tetragonal La$_{9}$AlSn$_{2}$ (space group P4/mmm, no. 123) | r²SCAN | ⟨V$_{Bader}$⟩(La) 29.0 Å³ | ⟨V$_{Bader}$⟩(Al) 37.4 Å³ | ⟨V$_{Bader}$⟩(Sn) 41.5 Å³
trigonal TaNb$_{3}$In$_{2}$C$_{2}$ (space group P3m1, no. 156) | r²SCAN | ⟨V$_{Bader}$⟩(Ta) 14.6 Å³ | ⟨V$_{Bader}$⟩(Nb) 14.4 Å³ | ⟨V$_{Bader}$⟩(In) 22.8 Å³ | ⟨V$_{Bader}$⟩(C) 11.3 Å³
orthorhombic SrCo$_{2}$O$_{4}$ (space group Pmmn, no. 59) | r2SCAN+U | ⟨V$_{Bader}$⟩(Sr) 17.7 Å³ | ⟨V$_{Bader}$⟩(Co) 7.2 Å³ | ⟨V$_{Bader}$⟩(O) 12.1 Å³
orthorhombic Ti$_{3}$Nb$_{3}$Sn$_{2}$ (space group Pmm2, no. 25) | r²SCAN | ⟨V$_{Bader}$⟩(Ti) 13.1 Å³ | ⟨V$_{Bader}$⟩(Nb) 19.2 Å³ | ⟨V$_{Bader}$⟩(Sn) 25.3 Å³